{"compound": "InFePI", "space_group": "P4mm", "method": "SCAN", "mean density of states in a window of roughly ±0.2 eV centred on EF [states/eV per atom]": 0.630, "average band velocity magnitude at EF [10⁵ m/s]": 4.277, "spin polarization P close to the Fermi level [%]": -43.75, "largest single-site spin moment (m_max) [μ_B]": 2.321}
{"compound": "Bi2SnPb", "space_group": "R3m", "system": "on the lattice of PbSnSb2", "method": "PBE+D3(BJ)", "mean nearest-neighbour distance [Å]": 2.948, "mean distance between the Bi site and its first-shell neighbors [Å]": 2.971}
{"compound": "Sr2HfNbO6", "space_group": "P4/mmm", "method": "PBEsol", "a [Å]": 4.053, "lattice constant c [Å]": 8.133, "D_calc [g/cc]": 6.744, "mean nearest-neighbour distance [Å]": 2.190}
{"compound": "Sc2LuAlO6", "space_group": "R3", "method": "MACE-MPA-0 (machine-learned potential)", "remark": "without LO-TO splitting", "ω_max(Γ) [1/cm]": 634}
{"compound": "SnZnLi2Se4", "space_group": "I-4", "system": "+2% biaxial strain in the (001) plane", "method": "PBE", "out-of-plane strain normal to (001) [%]": -2.454}
{"compound": "O3-type CoNaO2", "system": "at 20 GPa", "method": "B3LYP", "remark": "doubtful: the step to a band edge, which was taken from another method's bands, may not hold here", "calculated Eg (direct) [eV]": 4.309}
{"compound": "ScGaCu2O4", "space_group": "P-3m1", "method": "MACE-MPA-0 (machine-learned potential)", "single-crystal elastic constant C44 [GPa]": 25.57}
{"compound": "Al2GaInO6", "space_group": "R3", "system": "-0.8% biaxial strain in the (0001) plane", "method": "PBE", "calculated band-gap energy [eV]": 3.07}